compound  system  functional  remark  r(Ti_attacked–O_leaving) [Å]  Ti–F_mol distance at the attacked Ti [Å]  internuclear distance r from the transferred H to the F of the attacking molecule [Å]  d(O_leaving–H_transferred) [Å]
vitreous TiO$_{2}$  reaction Ti-O + HF → Ti-F + H-O of one molecule with one Ti-O bond, product structure, from one representative bond of length 2.17 Å between the attacked Ti (bound to 6 O) and the departing O (bound to 3 Ti, at 102° and 112° to the bond)  r²SCAN+rVV10  a learned potential made the glass; other bonds change too; the molecule splits at another bond first; the attacked bond doesn't fully break  2.43  2.05  2.75  1.00